DFT results

| Formula | Symmetry | System | Functional | Result |
|---|---|---|---|---|
| Hf3SnSe8 | P2/m | sheet, 1 layer | rev-vdW-DF2 | vacuum work function 6.0 eV |
| (11$\bar{2}$0) CuGeAsS surface | R3m | 7.6 Å thin film | r2SCAN | average nearest-neighbor distance ⟨d$_{NN}$⟩ 2.271 Å; geometric slab thickness excluding atomic radii 6.242 Å; shortest interatomic contact 2.172 Å |